DD-PBE0 on HSE06 geometries predicts that the phosphorus–vacancy complex (P(C)–V(C)) in 4H-silicon carbide (P63mc, #186) (4H polytype, charge 0, spin 1/2, on the hexagonal site of C and the quasi-cubic site of C, about Cs symmetry, nucleus: C with 4 Si at 1.88 to 1.92 Å, 1.92 Å from the atom with the most spin, mean of 2 alike) (remark: this charge is never the stable one) has an isotropic ¹³C hyperfine coupling a of 31.8 MHz, an axial ¹³C hyperfine coupling b (A∥ = a + 2b) of 7.28 MHz and a net spin on the atom (in its Voronoi cell) of 0.072 electrons.